Simulation summary

| Crystal | System | Functional | Remark | Result |
|---|---|---|---|---|
| AlH2_ads → AlH_ads + H_ads on aluminum-terminated Ni2Al3(10-11) | - | optB88-vdW//rev-vdW-DF2 | this method puts whole depositions too far uphill | reaction energy with each species adsorbed separately -0.22 eV |
| reaction Pt(CH3)2(cod)* → Pt(CH2)(CH3)(cod)* + H* on Pt(111) | cod: 1,5-cyclooctadiene | RPBE//rev-vdW-DF2 | this method puts whole depositions too far uphill; an adsorbate's ring lies on the surface, and has nearly left its metal | reaction energy with each species adsorbed separately 0.12 eV |
| elementary step Si(CH3)2(OC(CH3)(CHC(CH3)(O)))* → Si(CH3)2* + acac* over Cu(111) | acac: acetylacetonate | RPBE//rev-vdW-DF2 | not checked against measurements | reaction energy with each species adsorbed separately 0.64 eV |
| surface reaction HfF4_ads → HfF3_ads + F_ads on HfN(100), Hf/N termination | - | rev-vdW-DF2 | this method puts whole depositions too far uphill | reaction energy with each species adsorbed separately 0.37 eV |
| reaction Ru(PhEt)(chd)* + O* → Ru(PhEt)* + cyclo[CH(O)CH2CH2CHCHCH]* on Ru(10-11) | PhEt: ethylbenzene, chd: 1,3-cyclohexadiene | r2SCAN+rVV10//rev-vdW-DF2 | this method puts whole depositions too far uphill; an adsorbed state has a lower form, perhaps behind a barrier | reaction energy with each species adsorbed separately -2.15 eV |
| Si(111), with one H on each top Si atom | etch step (*Si)GeH2Cl + H(g) → *Si• + GeH3Cl(g) (H• breaking the last Ge-Si back bond, from the Ge side), 1.15 nm² cell | HSE06-D3(BJ)//r2SCAN+rVV10 with a CCSD(T) cluster correction | not checked against measurements | overall reaction energy (isolated reactants to isolated products) -0.68 eV; energy of the adsorbed products relative to the separated reactants -0.96 eV; energy required to desorb the volatile reaction product 0.28 eV |
| F-covered AlN(0001) having three F atoms for each four uppermost Al | ligand transfer F* + Hacac → acac* + HF, which hands acac to a top Al atom (originally bonded to 3 N and 3 F), surface unit cell of 1.33 nm² | ωB97M-V//r2SCAN+rVV10 | not checked against measurements; other bonds change too; the polar slab has an unscreened field; the product has a lower form | overall reaction energy, separated reactants to separated products -1.92 eV; desorption energy of the gaseous reaction product 1.68 eV |
| CHCC* → CCC* + H* step on a η2-CuAl(001) slab with Al/Cu termination, Miller indices referred to axes b < c < a | - | optB88-vdW//rev-vdW-DF2 | not checked against measurements | reaction energy with each species adsorbed separately 1.38 eV |